CCSD(T)//ωB97X-D3(BJ) predicts that the gas-phase dissociation nHexNH2 → CH3CH2CH2CH2CH2 + CH2NH2 (parent molecule: hexylamine) (remark: not checked against measurements) has a D_0 of 3.49 eV.
HISS predicts that a Mn substitutional (Mn_Si) in Si-I (total spin moment of 2 μB in the +1 charge state and 3 μB in the 0 charge state) (remark: may be a broken-symmetry spin state; such values missed their lab check) has an emission bandwidth at 0 K for hole capture by a center of charge 0 of 0.13 eV.
r2SCAN-D4//ωB97X-D3(BJ) predicts that the gas-phase dissociative ionization e⁻ + EtCOOH → CH3CHC(O)OH⁺ + H + 2 e⁻ (parent molecule: propionic acid) has a thermochemical onset at 0 K of 12.26 eV.
r2SCAN predicts that a Si-for-Hf substitution (Si_Hf) in monoclinic HfO2 (total spin moment of 1 μB in the +1 charge state and 0 μB in the 0 charge state) (remark: from an extrapolated curve; such values missed their lab check) has a Franck–Condon energy E_FC in final charge state +1, from the ground-state geometry of initial charge state 0 of 0.82 eV and a Huang–Rhys S of the final charge state +1 after a vertical transition at the geometry of charge state 0 of 25.